[RPBE on PBEsol geometries] Ru (space group P6_3/mmc), interstitial Cl atom at a basal edge dislocation with b = 1/3⟨11-20⟩, b = 1/3⟨11-20⟩, line direction ⟨1-100⟩, slip plane (0001), one defect per 9.3 Å of dislocation line (remark: the same calculation in r2SCAN missed its lab check in other metals): binding energy to the dislocation (positive if they attract) = 5.10 eV